compound	case	method	remark	result
amorphous Al2O3 with a surface OH density of 7.2 nm⁻²	surface Al atom (bonded to 4 O, and to F of the adsorbate; 1.1 Å below the adsorbate-free surface's top heavy atom) beside reacted HF (split into F (on Al) and H (on O)), areal coverage of 0.90 per square nanometer	HSE06 ΔSCF on r²SCAN+rVV10 geometries	its lab check passed, but had no case like this; one small patch, and a learned potential made the glass; the surface is metastable, as it has a lower form; other products may be lower	ΔEB(Al 2p3/2) relative to the substrate line 0.83 eV
RuAl(110) (clean surface)	Al atom (bonded to C and 2 Cl, and to 2 Ru and Al of the surface) of intact adsorbed AlMeCl2, areal coverage of 1.00 per square nanometer	r²SCAN ΔSCF on r²SCAN+rVV10 geometries	its lab check passed, but had no case like this; at best metastable, as a reacted form is lower	ΔEB(Al 2p3/2) relative to the substrate line 1.60 eV; initial-state contribution to the Al 2p3/2 core-level shift relative to the substrate peak 1.07 eV; final-state term of ΔEB(Al 2p3/2) relative to the substrate peak 0.53 eV